With r²SCAN, we obtain for SrMgPt$_{2}$Al (space group I$\bar{4}$m2) (fixed CaMgPt$_{2}$Al cell) a density of states within about 0.2 eV of the Fermi level of 0.369 states/eV per atom.
Calculations on HfSnSe$_{2}$Te$_{2}$ (space group C2/m) ((100) plane strained biaxially by -1%) with HSE06+D3(BJ) yield a density of states within about 0.2 eV of the Fermi level of 0.292 states/eV per atom, an energy relative to the unstrained cell of 1.116 meV/atom and a mean in-plane stress, positive in tension of -0.628 GPa.
With r2SCAN+D3(BJ)-ATM, we obtain for ZnSn$_{2}$ (space group C2/m) a density of states within about 0.2 eV of the Fermi level of 0.450 states/eV per atom and a mean Fermi velocity of 12.10 10⁵ m/s.
Calculations on Zr2TiCu (space group P4/mmm) (+2% biaxial strain in the (100) plane) with r²SCAN yield a density of states within about 0.2 eV of the Fermi level of 0.760 states/eV per atom, a mean Fermi velocity of 2.843 10⁵ m/s, an energy relative to the unstrained cell of 9.045 meV/atom and a mean in-plane stress, positive in tension of 3.715 GPa.
Calculations on Al$_{2}$B$_{3}$As$_{3}$Sb$_{2}$ (space group Imm2) (under 16 GPa pressure) with LDA yield a density of states within about 0.2 eV of the Fermi level of 0.205 states/eV per atom.
Calculations on WMoPt$_{2}$ (space group I4/mmm) (fixed WMoRh$_{2}$ cell) with LAK yield a density of states within about 0.2 eV of the Fermi level of 0.803 states/eV per atom and a mean Fermi velocity of 3.752 10⁵ m/s.
Calculations on Sn$_{2}$GeSi (space group Pmm2) (-2.25% [010] uniaxial strain) with PBEsol yield a density of states within about 0.2 eV of the Fermi level of 0.077 states/eV per atom, an energy relative to the unstrained cell of 3.835 meV/atom and a uniaxial stress, positive in tension of -1.946 GPa.
With HSE06, we obtain for AlPtCu$_{4}$ (space group F$\bar{4}$3m) a density of states within about 0.2 eV of the Fermi level of 0.264 states/eV per atom.
With BLYP, we obtain for ε-Ti2N (space group P42/mnm) (+1.5% uniaxial strain along [110]) a density of states within about 0.2 eV of the Fermi level of 0.508 states/eV per atom.
Calculations on LaIr$_{2}$B$_{2}$ (space group Fddd) with r²SCAN yield a density of states within about 0.2 eV of the Fermi level of 0.405 states/eV per atom.
Calculations on Cd$_{2}$SnSiBi$_{4}$ (space group I$\bar{4}$2m) with SG4 yield a density of states within about 0.2 eV of the Fermi level of 0.274 states/eV per atom.
Calculations on Au$_{2}$InCuSb$_{2}$ (space group R3m) with HSE06 yield a density of states within about 0.2 eV of the Fermi level of 0.348 states/eV per atom.
With PBEsol, we obtain for V$_{5}$Fe (space group Cmmm) a density of states within about 0.2 eV of the Fermi level of 0.952 states/eV per atom.
Calculations on RuIr$_{2}$ (space group P$\bar{3}$m1) with r2SCAN+rVV10 yield a density of states within about 0.2 eV of the Fermi level of 0.856 states/eV per atom and a mean Fermi velocity of 6.769 10⁵ m/s.
Calculations on Mg$_{4}$CuGa (space group I422) ((100) plane strained biaxially by -1.5%) with LDA yield a density of states within about 0.2 eV of the Fermi level of 0.367 states/eV per atom and a mean in-plane stress, positive in tension of -1.025 GPa.
Calculations on Hf2NiAl3 (space group R-3m) with LDA (VWN) yield a density of states within about 0.2 eV of the Fermi level of 0.906 states/eV per atom.
Calculations on TiAuZnGa (space group Pmmm) with HSE12s yield a density of states within about 0.2 eV of the Fermi level of 0.446 states/eV per atom and a mean Fermi velocity of 5.570 10⁵ m/s.
With PBEsol, we obtain for BaCu3O4 (space group Cmmm) (+1.5% uniaxial strain along [001]) a density of states within about 0.2 eV of the Fermi level of 0.331 states/eV per atom, a spin polarisation near the Fermi level of 1.85 %, a largest spin moment on one atom of 0.195 μB, an energy relative to the unstrained cell of 0.579 meV/atom and a uniaxial stress, positive in tension of 0.872 GPa.
With PBEsol+SOC, we obtain for TiAg$_{2}$ (space group Cmcm) (remark: not the ground state) a density of states within about 0.2 eV of the Fermi level of 0.501 states/eV per atom, a largest spin moment on one atom of 0.460 μB and a largest orbital moment on one atom, in size of 0.004 μB.
Calculations on Zr$_{6}$GaSi (space group Pm$\bar{3}$) (fixed Nb$_{6}$GaSi cell) with HSE06 yield a density of states within about 0.2 eV of the Fermi level of 0.953 states/eV per atom.
Calculations on SnSi$_{3}$ (space group P$\bar{6}$m2) with HLE17 yield a density of states within about 0.2 eV of the Fermi level of 0.026 states/eV per atom.
With LDA, we obtain for Sc$_{2}$MnNi$_{2}$Sn (space group P$\bar{3}$m1) (fixed Sc$_{2}$MnRu$_{2}$Sn cell) a density of states within about 0.2 eV of the Fermi level of 1.116 states/eV per atom, a spin polarisation near the Fermi level of -45.51 % and a largest spin moment on one atom of 3.198 μB.
Calculations on CoPdSi4 (space group R-3m) with LDA yield a density of states within about 0.2 eV of the Fermi level of 0.174 states/eV per atom.
With HSE06, we obtain for HfZr$_{3}$Zn$_{2}$ (space group P4mm) a density of states within about 0.2 eV of the Fermi level of 0.646 states/eV per atom, a shear modulus (Hill average) of 60.62 GPa, a Young's modulus (Hill average) of 152.8 GPa, an elastic constant C11 of 181.7 GPa, an elastic constant C12 of 48.91 GPa and an elastic constant C13 of 88.22 GPa.
With rev-vdW-DF2, we obtain for CaSeS (space group Cmcm) a density of states within about 0.2 eV of the Fermi level of 0.043 states/eV per atom.
Calculations on Hf2Mn3Fe (space group R-3m) (+2% uniaxial strain along [0001]) with HSE06 yield a density of states within about 0.2 eV of the Fermi level of 0.341 states/eV per atom, a spin polarisation near the Fermi level of 50.57 % and a largest spin moment on one atom of 3.850 μB.
Calculations on ScRh$_{3}$B$_{2}$ (space group P6/mmm) (+1.5% shear deformation between [0001] and [1$\bar{1}$00]) with r2SCAN+SOC yield a density of states within about 0.2 eV of the Fermi level of 0.393 states/eV per atom, an energy relative to the unstrained cell of 0.998 meV/atom and a shear stress of 1.699 GPa.
Calculations on MgAuZn2Se4 (space group I-42m) (+2.4% biaxial strain in the (001) plane, other dimensions held) with HSE06 yield a density of states within about 0.2 eV of the Fermi level of 0.577 states/eV per atom, an energy relative to the unstrained cell of 9.709 meV/atom and a mean in-plane stress, positive in tension of 2.468 GPa.
With PBEsol, we obtain for Sc$_{3}$NiGa$_{3}$Ge$_{2}$ (space group P$\bar{6}$2m) a density of states within about 0.2 eV of the Fermi level of 0.530 states/eV per atom, a shear modulus (Hill average) of 58.91 GPa, a Young's modulus (Hill average) of 148.2 GPa, an elastic constant C11 of 157.8 GPa, an elastic constant C12 of 79.24 GPa and an elastic constant C13 of 63.82 GPa.
Calculations on Nb$_{4}$Rh (space group R$\bar{3}$m) with r2SCAN+SOC yield a density of states within about 0.2 eV of the Fermi level of 0.796 states/eV per atom.
Calculations on Mg3HfPd4 (space group P4/mmm) with mBEEF yield a density of states within about 0.2 eV of the Fermi level of 0.436 states/eV per atom.
With WC, we obtain for Ta2PtPd (space group Cmmm) (+1.5% biaxial strain in the (001) plane, other dimensions held) a density of states within about 0.2 eV of the Fermi level of 0.662 states/eV per atom and a mean Fermi velocity of 5.289 10⁵ m/s.